Calculated properties

crystal	symmetry	system	method	remark	⟨d_NN⟩ [angstrom]	extent of the slab's atomic coordinates along the surface normal [angstrom]	minimum distance between any two atoms [angstrom]
AuAgIn	I4mm	(110) surface, 15.2 Å film	r²SCAN	-	2.899	13.13	2.875
GaAl3P2Sb2	Cm	(010) facet, 4.1 Å thin film	HSE06	-	2.379	3.157	2.288
Sr4Mg5La	P4/mmm	(110) facet, 8.6 Å thin film	r²SCAN	-	3.480	5.998	3.341
Pd3Se2	Cmcm	(100) facet, 5.4 Å thin film	r²SCAN	-	2.511	3.759	2.475
CdZn4Te5	Cm	(010) surface, 8.7 Å film	HSE06	-	2.631	7.259	2.597
Sc5RhGa4	P4/mmm	(110) facet, 7.0 Å thin film	r²SCAN	-	2.835	4.934	2.608
CoSn8	P-62m	(10-10) facet, 6.9 Å thin film	r²SCAN	-	2.772	4.857	2.567
MoPtPdNi	P4mm	(110) facet, 7.7 Å thin film	r²SCAN	-	2.538	5.856	2.427
BaLa2Se3	P-3m1	(10-10) facet, 7.5 Å thin film	r²SCAN	-	2.907	6.183	2.794
Ga2Al3P4As	Imm2	(010) surface, 5.8 Å film	HSE06	-	2.351	4.446	2.317
Sc3GeS2	P-3m1	(11-20) facet, 3.7 Å thin film	r²SCAN	-	2.493	2.641	2.434
Ta5W	P4/mmm	(110) facet, 4.6 Å thin film	r²SCAN	-	2.660	2.262	2.621
TiRu2Si	Fm-3m	(110) facet, 14.7 Å thin film	r²SCAN	-	2.545	12.74	2.468
Tl2ReCl2Br4	C2/m	(001) facet, 17.7 Å thin film	HSE06	not the ground state	2.658	14.98	2.329
MoNi2Si2	P4/mbm	(100) facet, 6.7 Å thin film	r²SCAN	-	2.354	5.423	2.256
SrLaAgSe3	P21/m	(100) facet, 15.3 Å thin film	GGA-PBEsol	-	2.790	14.62	2.615
Hf2MoZn2	Cmmm	(100) facet, 3.6 Å thin film	r²SCAN	-	2.612	2.152	2.559
NbO2	P21/c	(001) surface, 7.6 Å film	r²SCAN	-	1.926	7.016	1.876
Y3AgZn2	P4/mmm	(110) surface, 10.0 Å film	r²SCAN	-	3.010	7.635	2.990
TiNb2	I4/mmm	(110) facet, 11.5 Å thin film	r²SCAN	-	2.743	9.198	2.704
Sc2Zr2O7	C2/m	(110) surface, 15.8 Å film	HSE06	-	1.990	15.07	1.945
SrZnGa2Sn	Imm2	(100) facet, 4.5 Å thin film	r²SCAN	-	2.773	2.999	2.575
LaZr2Ir2	I4/mmm	(100) facet, 4.5 Å thin film	r²SCAN	-	2.591	2.413	2.467
Pt2Ni3Sn4	P3m1	(11-20) surface, 8.3 Å film	r²SCAN	-	2.552	6.951	2.457